First-principles data

an O vacancy near the interface of SiO2 on Si(110) (2.6 Å into the amorphous SiO2 from interface 2, at a site bonded to 2 Si) was studied in HSE06 (remark: one site in one model; one charge is only metastable; the carrier is trapped on other atoms nearby; its rebonding leaves an atom further out short of a bond; this method missed its lab check), where its thermodynamic transition level ε(+1/0) relative to the Si valence band maximum equals -1.06 eV, its E_C − E_t (+1/0, Si) equals 2.18 eV, its E_t − E_v (+1/0), a-SiO2 equals 2.54 eV and its E_CBM(a-SiO2) − ε(+1/0) equals 4.93 eV.